Computed values

| Formula | System | Theory | Remark | Result |
|---|---|---|---|---|
| amorphous Al2O3 with 7.2 OH per nm² | reaction O-[C4H12NSi]* + MoCl5 → O-MoCl4* + [C4H12NSi]Cl at a full inhibitor layer of bis(dimethylamino)dimethylsilane (bound by SiMe2(NMe2)2 + H* → SiC4H12N* + C2H7N; 1.8 per nm²), 1.11 nm² cell, gas at 10 Pa | transition-state theory on optB88-vdW//r2SCAN+rVV10 | not checked against measurements; an unconfirmed saddle; one patch of a glass that a learned potential made; other bonds change too; the slab has a lower form; with estimated vibrations | lg(k/s⁻¹) for the reaction starting from the adsorbed state, 400 °C 2.1 |
| a-Si3N4 slab terminated by NH2 (4.3 nm⁻²) and NH (4.3 nm⁻²) | reaction N-H* + MoCp2H2 → N-MoH(C5H5)2* + H2 (MoCp2H2 = bis(cyclopentadienyl)dihydridomolybdenum) at a full inhibitor layer of acetylacetone (enol) (bound by Hacac + NH2* → C5H7O2* + NH3; 3.4 per nm²), 1.16 nm² periodic slab, gas held at 10 Pa | transition-state theory on HSE06-D3(BJ)//r2SCAN+rVV10 | not checked against measurements; from a constrained structure, not a true saddle; its edge-sharing tetrahedra may be unusually reactive; its electronic state is in doubt; one patch of a glass that a learned potential made; the slab has a lower form; with estimated vibrations | lg(k/s⁻¹) for the reaction starting from the adsorbed state, 250 °C -52.1 |
| amorphous SiO2 with 4.1×10¹⁴ OH/cm² | reaction O-[C3H9Si]* + Zr(NMe2)4 → O-Zr(NMe2)3* + [C3H9Si]NMe2 (Zr(NMe2)4 = tetrakis(dimethylamido)zirconium) at a full inhibitor layer of (dimethylamino)trimethylsilane (bound by SiMe3(NMe2) + H* → SiC3H9* + C2H7N; 2.8 per nm²), less one molecule per cell,, 1.45 nm² periodic slab, gas held at 10 Pa | transition-state theory on HSE06-D3(BJ)//r2SCAN+rVV10 | not checked against measurements; one patch of a glass that a learned potential made; the slab has a lower form; with estimated vibrations | lg(k/s⁻¹) for the reaction starting from the adsorbed state, 250 °C -14.0 |
| clean tungsten (110) surface | reaction Hf(NMe2)4 → Hf(NMe2)3* + NMe2* (Hf(NMe2)4 = tetrakis(dimethylamido)hafnium), 1.13 nm² periodic slab, gas held at 10 Pa | transition-state theory on optB88-vdW//r2SCAN+rVV10 | r2SCAN+rVV10 missed its lab check on sticking probabilities; a higher saddle may lie on the way; with estimated vibrations | lg(k/s⁻¹) for the reaction starting from the adsorbed state, 250 °C 9.0 |
| bare Ru(0001) | reaction Ru(tmm)(CO)3 → Ru(tmm)(CO)2* + CO* (Ru(tmm)(CO)3 = tricarbonyl(trimethylenemethane)ruthenium) at a full inhibitor layer of thiophene (bound by thiophene → C4H4S*; 2.5 per nm²), less one molecule per cell,, 1.57 nm² cell, gas at 10 Pa | transition-state theory on optB88-vdW//r2SCAN+rVV10 | not checked against measurements; from a constrained structure, not a true saddle; the inhibitors move aside, over an unknown barrier; the top may be a constrained point on the way into the layer; with estimated vibrations | lg(k/s⁻¹) for the reaction starting from the adsorbed state, 250 °C 7.9 |